Simulation summary

Task: estimate the HSE06 result for Ho2ReO5 (space group I4/m, tetragonal) (remark: 4f levels left out).
Answer: theoretical minimum vertical gap between the valence and conduction bands 1.98 eV, theoretical band gap with SOC 1.81 eV and theoretical direct band gap with SOC 1.86 eV

Task: estimate the r²SCAN result for PrPt4In (space group F-43m, cubic).
Answer: density of states at the Fermi level with spin-orbit coupling 0.48 per eV per atom

Task: estimate the r²SCAN result for Pd2PtAu (space group P4/mmm, tetragonal).
Answer: elastic shear modulus 53.2 GPa, Young's modulus (Y) 146 GPa, lateral contraction ratio ν 0.37, calculated density 16.1 g cm⁻³, bulk modulus B 193 GPa and universal anisotropic index 0.79

Q: What does r²SCAN give for LaPtAl11 (space group C2/m, monoclinic)?
A: The unscreened plasma energy of the conduction electrons is 5.85 eV, the unscreened plasma energy (minimum over polarisation directions) is 4.86 eV, the energy of the lowest plasmon mode is 15.25 eV, the localised surface plasmon Q factor (−ε1/ε2) for 633 nm light is 0.94, the total solar absorptance of an opaque surface is 21 % and the luminous transmittance of a 10 nm thick film is 13 %.